Calculated properties

1. WSi2 (I4/mmm), off-center Cl on the W site: DFT (r2SCAN) relaxation volume (225-site supercell) 9.3 Å³, distance from the defect atom to the nearest Si atom 2.07 Å, displacement of the Cl defect atom from the center of its site 0.89 Å, Bader charge of the Cl defect atom -1.06 e
2. α-quartz SiO2 (P3221), B on Si's site, in its lowest form at each charge: DD-r2SCAN (remark: not checked against measurements) relaxation volume (charge -1, Fermi level at the valence band top) -14.1 Å³, relaxation volume (charge -1, Fermi level at the conduction band bottom) -34.8 Å³, slope of the formation energy with tensile biaxial strain in the (001) plane (charge -1, Fermi level at the valence band top) 47 meV/%, slope of the formation energy with tensile strain under uniaxial stress along [100] (charge -1, Fermi level at the valence band top, minimum over orientations) 1 meV/%, slope of the formation energy with tensile strain under uniaxial stress along [100] (charge -1, Fermi level at the valence band top, maximum over orientations) 30 meV/%
3. HfO2 (Pca21), interstitial Mn, in the lowest form on its migration path: DFT (r2SCAN) (remark: depends on the cell's size; not checked against measurements) relaxation volume (charge +3, Fermi level at the valence band top) 15.6 Å³, relaxation volume (charge +3, Fermi level at the conduction band bottom) 20.9 Å³
4. hexagonal La2O3, Co at an interstitial site, in the energetically most favorable arrangement on its migration route: DFT (PBEsol) (remark: a rival form or path lies close; not checked against measurements) relaxation volume (charge 0) 20.4 Å³
5. fcc Ir (Fm-3m), interstitial He, in the lowest form on its migration path: DFT (PBEsol) (remark: this method missed its lab check) relaxation volume 7.0 Å³
6. TiN, Zn substitutional on Ti complexed with a vacant Ti site, in the energetically most favorable arrangement on its migration route: DFT (PBEsol) (remark: a rival form or path lies close; not checked against measurements) relaxation volume -2.2 Å³
7. C (Fd-3m), B at a substitutional site, lowest-energy configuration for each charge state: DD-r2SCAN relaxation volume (charge -1, Fermi level at the valence band top) 1.8 Å³, relaxation volume (charge -1, Fermi level at the conduction band bottom) 0.9 Å³, slope of the formation energy with tensile biaxial strain in the (001) plane (charge -1, Fermi level at the valence band top) -94 meV/%, slope of the formation energy with tensile strain under uniaxial stress along [110] (charge -1, Fermi level at the valence band top) -47 meV/%
8. L12 ScAl3 (Pm-3m), Ta substitutional on Sc: DFT (r2SCAN) (remark: not checked against measurements) relaxation volume -7.6 Å³, slope of the formation energy with tensile biaxial strain in the (001) plane 71 meV/%, slope of the formation energy with tensile strain under uniaxial stress along [100] 29 meV/%
9. Ni, Ag at a substitutional site: DFT (PBEsol) (remark: the same calculation in RPBE missed its lab check) relaxation volume 6.4 Å³, slope of the formation energy with tensile biaxial strain in the (111) plane -128 meV/%, slope of the formation energy with tensile strain under uniaxial stress along [100] -25 meV/%
10. wurtzite AlN (P63mc), Sn on Al's site, in its lowest form at each charge: hybrid DFT (HSE06) (remark: not checked against measurements) relaxation volume (charge +1, Fermi level at the valence band top) 7.6 Å³, relaxation volume (charge +1, Fermi level at the conduction band bottom) 14.6 Å³, slope of the formation energy with tensile biaxial strain in the (001) plane (charge +1, Fermi level at the valence band top) -40 meV/%, slope of the formation energy with tensile strain under uniaxial stress along [100] (charge +1, Fermi level at the valence band top) -14 meV/%
11. bromellite (BeO), vacant Be site, lowest-energy configuration for each charge state: HSEsol (remark: not checked against measurements) relaxation volume (charge -1, Fermi level at the valence band top) 3.1 Å³, relaxation volume (charge -1, Fermi level at the conduction band bottom) -4.8 Å³, slope of the formation energy with tensile biaxial strain in the (001) plane (charge -1, Fermi level at the valence band top) -195 meV/%, slope of the formation energy with tensile strain under uniaxial stress along [100] (charge -1, Fermi level at the valence band top) -73 meV/%
12. bixbyite In2O3 (Ia-3), Mn on In's site, in its lowest form at each charge: DD-r2SCAN (remark: not checked against measurements) relaxation volume (charge +1, Fermi level at the valence band top) -10.4 Å³, relaxation volume (charge +1, Fermi level at the conduction band bottom) -4.7 Å³
13. Si, Rh at a substitutional site, lowest-energy configuration for each charge state: DFT (r2SCAN) (remark: the spin is unsure) relaxation volume (charge -1, Fermi level at the valence band top) -5.2 Å³, relaxation volume (charge -1, Fermi level at the conduction band bottom) -2.3 Å³, slope of the formation energy with tensile biaxial strain in the (001) plane (charge -1, Fermi level at the valence band top, minimum over orientations) -41 meV/%, slope of the formation energy with tensile biaxial strain in the (001) plane (charge -1, Fermi level at the valence band top, maximum over orientations) 80 meV/%, slope of the formation energy with tensile strain under uniaxial stress along [110] (charge -1, Fermi level at the valence band top, minimum over orientations) -108 meV/%, slope of the formation energy with tensile strain under uniaxial stress along [110] (charge -1, Fermi level at the valence band top, maximum over orientations) 70 meV/%
14. zinc-blende GaAs (F-43m), Cu on Ga's site, in its lowest form at each charge: hybrid DFT (HSE06) relaxation volume (charge -1, Fermi level at the valence band top) -4.6 Å³, relaxation volume (charge -1, Fermi level at the conduction band bottom) -23.4 Å³, slope of the formation energy with tensile biaxial strain in the (001) plane (charge -1, Fermi level at the valence band top, minimum over orientations) -35 meV/%, slope of the formation energy with tensile biaxial strain in the (001) plane (charge -1, Fermi level at the valence band top, maximum over orientations) 53 meV/%, slope of the formation energy with tensile strain under uniaxial stress along [110] (charge -1, Fermi level at the valence band top, minimum over orientations) -17 meV/%, slope of the formation energy with tensile strain under uniaxial stress along [110] (charge -1, Fermi level at the valence band top, maximum over orientations) 26 meV/%
15. TiSi2 (Fddd), Ge substitutional on Ti, a < b < c axis setting: DFT (r2SCAN) relaxation volume (192-site supercell) 6.1 Å³, distance from the defect atom to the nearest Si atom 2.64 Å, Bader charge of the Ge defect atom -0.10 e
16. ZnO, In at an interstitial site, in the energetically most favorable arrangement on its migration route: DFT (PBEsol) (remark: depends on the cell's size; not checked against measurements) relaxation volume (charge +3, Fermi level at the valence band top) 26.8 Å³, relaxation volume (charge +3, Fermi level at the conduction band bottom) 31.6 Å³
17. Au, Mo at a substitutional site: DFT (r2SCAN) (remark: the same calculation in PBEsol missed its lab check) relaxation volume 0.3 Å³, slope of the formation energy with tensile biaxial strain in the (111) plane -2 meV/%, slope of the formation energy with tensile strain under uniaxial stress along [100] 0 meV/%
18. 3C-SiC (F-43m), B substitutional on Si complexed with an O substitutional on C, lowest-energy configuration for each charge state: DFT (r2SCAN) (remark: not checked against measurements) relaxation volume (charge +1, Fermi level at the valence band top) -6.5 Å³, relaxation volume (charge +1, Fermi level at the conduction band bottom) -7.0 Å³, slope of the formation energy with tensile biaxial strain in the (001) plane (charge +1, Fermi level at the valence band top) 125 meV/%, slope of the formation energy with tensile strain under uniaxial stress along [110] (charge +1, Fermi level at the valence band top, minimum over orientations) 6 meV/%, slope of the formation energy with tensile strain under uniaxial stress along [110] (charge +1, Fermi level at the valence band top, maximum over orientations) 126 meV/%
19. β-Ga2O3, N at an interstitial site, lowest-energy configuration for each charge state: hybrid DFT (HSE06) (remark: not checked against measurements) relaxation volume (charge -1, Fermi level at the valence band top) 8.9 Å³, relaxation volume (charge -1, Fermi level at the conduction band bottom) 1.5 Å³, slope of the formation energy with tensile biaxial strain in the (001) plane (charge -1, Fermi level at the valence band top) -67 meV/%, slope of the formation energy with tensile strain under uniaxial stress along [100] (charge -1, Fermi level at the valence band top) 13 meV/%
20. MgO, Cd substitutional on Mg, lowest-energy configuration for each charge state: hybrid DFT (HSE06) (remark: not checked against measurements) relaxation volume (charge 0) 8.9 Å³, slope of the formation energy with tensile biaxial strain in the (001) plane (charge 0) -126 meV/%, slope of the formation energy with tensile strain under uniaxial stress along [110] (charge 0) -60 meV/%
21. W (Im-3m), He at an interstitial site, energetically preferred site, He with 4 neighboring W: DFT (r2SCAN) (remark: rough, from a coarse k-mesh) relaxation volume 5.5 Å³
22. ZnGaInO4 (P2/m), W substitutional on In complexed with F at an interstitial site, cation-ordered structure, lowest-energy configuration for each charge state: hybrid DFT (HSE06) (remark: not checked against measurements) relaxation volume (charge +2, Fermi level at the valence band top) 11.9 Å³, relaxation volume (charge +2, Fermi level at the conduction band bottom) 19.3 Å³, slope of the formation energy with tensile biaxial strain in the (001) plane (charge +2, Fermi level at the valence band top) 84 meV/%, slope of the formation energy with tensile strain under uniaxial stress along [100] (charge +2, Fermi level at the valence band top) 54 meV/%
23. Pt, Ti at a substitutional site: DFT (PBEsol) (remark: this method missed its lab check) relaxation volume -0.8 Å³, slope of the formation energy with tensile biaxial strain in the (111) plane 12 meV/%, slope of the formation energy with tensile strain under uniaxial stress along [100] 3 meV/%
24. LuAl2 (Fd-3m), off-center C on the Al site: DFT (r2SCAN) relaxation volume (192-site supercell) -5.1 Å³, distance from the defect atom to the nearest Al atom 2.14 Å, displacement of the C defect atom from the center of its site 1.22 Å, Bader charge of the C defect atom -2.18 e